DFT-r2SCAN predicts that Pd₂Cu₂Zn₃ [C2/m] has a field gradient Vzz (Pd) of 4.03 ×10²¹ V/m², a field gradient's asymmetry (Pd) of 0.80, a quadrupole coupling size (Pd) of 64.3 MHz, a highest NQR line (Pd) of 17.6 MHz, a field gradient Vzz (Cu) of -1.87 ×10²¹ V/m² and a field gradient's asymmetry (Cu) of 0.78. DFT-r2SCAN predicts that Ba₅Mg₂ [Ibam] has a field gradient Vzz (Mg) of 0.58 ×10²¹ V/m², a field gradient's asymmetry (Mg) of 0.78, a quadrupole coupling size (Mg) of 2.81 MHz and a highest NQR line (Mg) of 0.771 MHz. DFT-r2SCAN predicts that cubic SrZrO3 [Pm-3m] has a field gradient Vzz (Sr) of 0.00 ×10²¹ V/m², a field gradient Vzz (Zr) of 0.00 ×10²¹ V/m², a field gradient Vzz (O) of -2.34 ×10²¹ V/m², a field gradient's asymmetry (O) of 0.00, a quadrupole coupling size (O) of 1.45 MHz and a highest NQR line (O) of 0.435 MHz. DFT-r2SCAN predicts that Ca₂CuP [Amm2] has a field gradient Vzz (Cu) of 8.80 ×10²¹ V/m², a field gradient's asymmetry (Cu) of 0.06, a quadrupole coupling size (Cu) of 46.8 MHz, a highest NQR line (Cu) of 23.4 MHz, a field gradient Vzz (P) of -2.72 ×10²¹ V/m² and a field gradient's asymmetry (P) of 0.20.